Computed values

Task: estimate the r2SCAN+rVV10 result for Na$_2$Pt (No. 224).
Answer: formation energy 0.53 eV per atom

Task: estimate the r2SCAN+rVV10 result for GaAl$_4$P$_5$ (No. 36).
Answer: formation energy -0.68 eV per atom

Task: estimate the r2SCAN+U result for SrNiO2 (Cmcm).
Answer: formation energy -2.01 eV per atom

Q: What does r2SCAN give for Be2Si5H10 (P-1)?
A: The formation energy is 0.00 eV per atom.

In the lab, BaSi2 (Pnma) shows a formation enthalpy of -36.6 kcal/mol, or -0.529 eV/atom (298 K).
Task: estimate the HSE06 result for orthorhombic barium disilicide.
Answer: formation energy -0.40 eV per atom

Task: estimate the r2SCAN result for MnTiSe$_2$ (No. 187).
Answer: formation energy -0.97 eV per atom

Q: What does r2SCANh give for Ni$_5$MnTi$_2$O$_{12}$ (No. 1)?
A: The formation energy is -2.04 eV per atom.

Q: What does r2SCAN give for La$_2$Y$_2$O$_5$ (No. 166)?
A: The formation energy is -3.46 eV per atom.

Q: What does r2SCAN+rVV10 give for Pt$_3$AuIn$_7$Sn (No. 160)?
A: The formation energy is -0.51 eV per atom.

Task: estimate the r2SCAN+rVV10 result for K3PtAu3 (Cmcm).
Answer: formation energy -0.22 eV per atom

Measurements on InS (Pnnm) find a formation enthalpy of -138.1 kJ/mol (298.15 K).
Task: estimate the HSE06+D3 result for indium monosulfide (No. 160).
Answer: formation energy -0.63 eV per atom

Q: What does r2SCAN give for H2 S1 Th1 (No. 59)?
A: The formation energy is -1.27 eV per atom.

As measured, BaI2 (Pnma) has a formation enthalpy of -602 kJ/mol, or -2.08 eV/atom (298 K).
Task: estimate the r2SCAN result for barium iodide (No. 225).
Answer: formation energy -2.08 eV per atom

Q: What does r2SCAN give for CePd6O8 (Immm)?
A: The formation energy is -1.15 eV per atom.

Task: estimate the r2SCAN+rVV10 result for SbS$_2$ (No. 14).
Answer: formation energy -0.20 eV per atom

Q: What does r2SCAN+U give for Bi$_3$Ni$_2$TaO$_9$ (No. 158)?
A: The formation energy is -1.75 eV per atom.

Q: What does r2SCAN give for Ti$_3$NbMoC$_5$ (No. 160)?
A: The formation energy is -0.74 eV per atom.

Task: estimate the r2SCAN result for AgAuIn$_2$S$_4$ (No. 82).
Answer: formation energy -0.48 eV per atom

Q: What does r2SCAN give for Pb$_3$BiNiNb$_3$O$_{13}$ (No. 144)?
A: The formation energy is -2.13 eV per atom.

Task: estimate the r2SCAN result for HgAl$_2$GeAs$_4$ (No. 121).
Answer: formation energy -0.30 eV per atom

Task: estimate the r2SCAN result for MgMoAl$_2$B$_8$ (No. 191).
Answer: formation energy -0.19 eV per atom

Experiment gives InN (P63mc) a formation enthalpy of -4.8 kcal/mol (298 K).
Task: estimate the r2SCAN result for indium(III) nitride (No. 156).
Answer: formation energy 0.07 eV per atom

Task: estimate the HSE06 result for CdGeAsP (No. 24).
Answer: formation energy -0.14 eV per atom

Q: What does HSE06 give for RhIr2 (C2/m)?
A: The formation energy is -0.02 eV per atom.

Task: estimate the r2SCAN result for Li3MgS8 (R-3).
Answer: formation energy -0.68 eV per atom

Task: estimate the r2SCANh result for SnTa$_2$O$_6$ (No. 15).
Answer: formation energy -2.75 eV per atom

Q: What does r2SCAN give for Ti$_6$Ta$_2$O (No. 139)?
A: The formation energy is -0.61 eV per atom.

Q: What does r2SCAN give for Ruddlesden–Popper Sr$_4$Ru$_3$O$_{10}$ (No. 64)?
A: The formation energy is -2.18 eV per atom.

Task: estimate the r2SCAN result for CuBe$_2$AlTe$_4$ (No. 82).
Answer: formation energy -0.43 eV per atom

Q: What does r2SCAN+rVV10 give for Ca$_4$(O$_2$)F$_6$ (No. 65)?
A: The formation energy is -3.68 eV per atom.

Q: What does r2SCAN give for Pt$_5$SeS$_4$ (No. 84)?
A: The formation energy is -0.51 eV per atom.

Q: What does r2SCAN give for zirconium nitride fluoride (No. 59)?
A: The formation energy is -2.76 eV per atom.